At the r²SCAN+D3(BJ) level, a vanadium dopant on a niobium site (site 1 of 2) in NbWS₄ [Cm, no. 8] (1 out of 6) shows a lattice constant a of 5.610 Å, a lattice constant b of 3.239 Å, a lattice constant c of 24.49 Å, a mean distance from the doped site to its 6 nearest neighbours of 2.391 Å and a change in volume per atom of -0.106 %. At the HSE06 level, neutral bismuth on the iodine site (Bi_I) in a sheet of ordered BiOBr₀.₅I₀.₅ (supercell of 24 atoms) (remark: doubtful: the run may have ended in a false, metastable or unconverged electronic or spin state) shows a work function of 5.73 eV. According to r²SCAN, the (10-10) surface of Zr6SnBi2 [P-62m] (20.0 Å film) has a calculated band gap of 0.00 eV. According to PBEsol, Zr₃NbCo₈ [R3m, no. 160] has a density of states within about 0.4 eV of the Fermi level of 1.294 states/eV per atom. According to PBEsol, the (0001) TiCo₃ surface [P6₃/mmc, no. 194] (slab thickness = 6.2 Å) has a density of states within about 0.2 eV of the Fermi level of 1.130 states/eV per atom, a spin polarisation near the Fermi level of -53.41 % and a largest spin moment on one atom of 1.276 μB. At the HSE06 level, the (001) Ba₄PtP surface [C2/c, no. 15] (slab thickness = 6.3 Å) (remark: doubtful: it includes the strain energy of another functional's geometry) shows a surface energy of 0.26 J/m2. According to r²SCAN+D3(BJ), Sn₄PtS₉Se [P3m1, no. 156] has a lattice constant a of 3.650 Å and a lattice constant c of 29.10 Å. According to PET-MAD-S 1.6 (machine-learned potential), an yttrium dopant on a strontium site (Y_Sr) (14-fold site) in Ba₂Sr₃InGa₅ [P6̄m2, no. 187] (1 out of 12) has a substitution energy of 0.03 eV. At the HSE06 level, a silicon dopant on an arsenic site (Si_As) (site 1 of 2) in Ga₃NPAs [P3m1, no. 156] (1 out of 8) (remark: doubtful) shows a net spin moment of the cell of 0.500 μB and a largest spin moment on one atom of 0.071 μB. At the PBEsol level, the (110) CdSbO₂Cl surface [P2₁/m, no. 11] (slab thickness = 9.9 Å) shows an ionization energy of 6.38 eV. At the r²SCAN level, Ti3Fe4Ga [P4/mmm] (remark: doubtful: it includes the strain energy of another functional's geometry) shows an energy of formation of -0.18 eV/atom. According to HSE06, the (100) ordered In₀.₄Ga₀.₄Al₀.₂As surface [I4̄m2, no. 119] (slab thickness = 8.2 Å) has a calculated smallest direct gap of 1.693 eV. According to HSE06, a thin film exposing the (100) face of Rh₄NiZn (with a thickness of about 13 Å, orientation given in the ordered crystal's own axes) has a calculated band gap of 0.00 eV. At the HSE12s+SOC level, LaAl₂SnSi [Cmcm, no. 63] shows a volume of 22.1 Å³/atom. According to PBEsol+SOC, LiIrF6 [R-3] has a calculated band gap of 0.28 eV. At the r²SCAN+D3(BJ) level, a 2D sheet of Sb₂S₂Te [R3m, no. 160] (2L) shows a hole mass (harmonic mean over directions) of 0.720 m_e. According to HSE06, a neutral missing yttrium atom (v_Y) in MgYPt₂ [Fm3̄m, no. 225] (supercell of 32 atoms) has a density of states within about 0.4 eV of the Fermi level of 0.330 states/eV per atom. According to HSE03, an arsenic dopant on a silicon site (As_Si) (site 1 of 3) in Ru₆ZnSi₅ [C2/m, no. 12] (1 out of 10) has a density of states within about 0.4 eV of the Fermi level of 0.188 states/eV per atom. At the r²SCAN+rVV10 level, Hf substituting for Zr in Zr2PbO2 [I4/mmm] (10% Hf) shows a density of states within about 0.4 eV of the Fermi level of 0.414 states/eV per atom. According to PBEsol, the (101̄0) TbPt₂In surface [P6₃/mmc, no. 194] (slab thickness = 3.9 Å) has a density of states within about 0.2 eV of the Fermi level of 2.493 states/eV per atom, a spin polarisation near the Fermi level of -80.08 % and a largest spin moment on one atom of 5.734 μB. According to optB88-vdW, a copper dopant on a palladium site (Cu_Pd) (12-fold site) in La₃Pd₅Si [C2/m, no. 12] (1 out of 20) has a density of states within about 0.4 eV of the Fermi level of 0.521 states/eV per atom. At the PBEsol level, a barium dopant on a strontium site (Ba_Sr) (site 2 of 2) in Sr₃ScTa₂O₉ [P3̄m1, no. 164] (1 out of 6) shows a density of states within about 0.4 eV of the Fermi level of 0.183 states/eV per atom. According to HISS, Fe₂Pt₅Ni₇ [P4/mmm, no. 123] has a density of states within about 0.4 eV of the Fermi level of 0.305 states/eV per atom, a spin polarisation near the Fermi level of -33.67 % and a largest spin moment on one atom of 3.479 μB. At the r²SCAN level, an iron dopant on a cobalt site (Fe_Co) (8-fold site) in Co₅Si₃ [P6₃/mcm, no. 193] (1 out of 20) (remark: doubtful: the cells may be in different spin or electronic states, so their differences needn't come from the stated change) shows a lattice constant a of 6.588 Å, a lattice constant c of 4.659 Å, a mean distance from the doped site to its 8 nearest neighbours of 2.347 Å and a change in volume per atom of 0.103 %. According to PET-OMat-S (machine-learned potential), neutral interstitial gallium (Gaᵢ) in ordered Ga₀.₅Al₂.₅N₂P [P3m1, no. 156] (36-site supercell, all Δμ = 0 relative to the elemental phases) has a defect formation energy of 3.21 eV. According to OFR2, MnSi2 [I4/mmm] (remark: doubtful: it includes the strain energy of another functional's geometry) has an energy of formation of -0.28 eV/atom. At the HISS level, the (11-20) surface of In2AlN3 [P-3m1] (7.9 Å film) shows an electron affinity of 4.69 eV. At the optB86b-vdW level, the (100) CaIrPtSi₂ surface [P4/nmm, no. 129] (slab thickness = 4.1 Å) (remark: doubtful: it includes the strain energy of another functional's geometry) shows a surface energy of 1.64 J/m2. According to PBEsol, Sc₃Pt₄In [R3̄m, no. 166] has a bulk modulus of 151 GPa. According to PET-MAD-S 1.6 (machine-learned potential), the (010) surface of B3NPAs [Cm] (8.9 Å film) has a surface energy of -0.14 J/m2. According to LDA, the (110) BiNbO₄ surface [Cmc2₁, no. 36] (slab thickness = 7.6 Å) has an electron affinity of 4.70 eV. According to OFR2, Ni2SiGe [P21] (remark: doubtful: it includes the strain energy of another functional's geometry) has an energy of mixing from NiSi and NiGe in the P213 structure of 21.63 meV/atom.